First-principles data

HfZr3C2N2 (Cm); PET-OMat-S (machine-learned potential); bulk modulus B0 233 GPa
IrNiSi2 (Pmm2); MACE-MPA-0 (machine-learned potential); bulk modulus B0 179 GPa
BaSiGe (I41md); PET-MAD-S 1.6 (machine-learned potential); bulk modulus B0 42 GPa
Li4TaBiNb2O12 (R3); PBEsol; bulk modulus B0 118 GPa
InGaAlSb3 (P3m1); PET-OMat-S (machine-learned potential); bulk modulus B0 42 GPa
In4PSb2As (Pm); PBEsol; bulk modulus B0 50 GPa
WMoN2 (P3m1); PET-MAD-S 1.6 (machine-learned potential); bulk modulus B0 242 GPa
Sc2GeSiO7 (Cm); SevenNet-l3i5 (machine-learned potential); bulk modulus B0 147 GPa
Y2AlGaO6 (R3); r2SCAN; bulk modulus B0 151 GPa
SnSi2 (Cm); PBEsol; bulk modulus B0 70 GPa
Al2AsSb (P3m1); PET-OMAD-S (machine-learned potential); bulk modulus B0 57 GPa
Mg4SeSTe2 (Pm); PET-MAD-S 1.6 (machine-learned potential); bulk modulus B0 43 GPa
Sn2Si3CGe4 (Cm); PET-OMat-S (machine-learned potential); bulk modulus B0 67 GPa
Sn3Si4Ge7 (Cm); GFN1-xTB (tight binding); bulk modulus B0 71 GPa
MgZn4S2O3 (Cm); PBEsol; bulk modulus B0 105 GPa
GaAl3AsSb3 (R3m); PET-OMat-S (machine-learned potential); bulk modulus B0 51 GPa
Al2SnO5 (Cmcm); SevenNet-0 (machine-learned potential); bulk modulus B0 159 GPa
Cd3MgZn4S5Se3 (Cm); PET-MAD-S 1.6 (machine-learned potential); bulk modulus B0 61 GPa
Sn3PbSe3S (P4/mmm); vdW-DF2; bulk modulus B0 39 GPa
GaAlB2N4 (P3m1); PET-MAD-S 1.6 (machine-learned potential); bulk modulus B0 263 GPa
HfSiC2 (P3m1); PET-OMAD-S (machine-learned potential); bulk modulus B0 166 GPa
FePtNi (P3m1); EAM (force field); bulk modulus B0 170 GPa
RuPt2RhNi2 (C2); SevenNet-0 (machine-learned potential); bulk modulus B0 256 GPa
Cd4Hg2SeS5 (P3m1); PET-OMat-S (machine-learned potential); bulk modulus B0 50 GPa